Within GLLB-SC, MgZn2S3 (P3m1) (-0.5% biaxial strain in the (0001) plane) is found to have a theoretical band gap of 4.04 eV.
AgHg2Cu3 (P-3m1) was studied in DFT (PBEsol), where its heat of formation equals 0.09 eV/atom.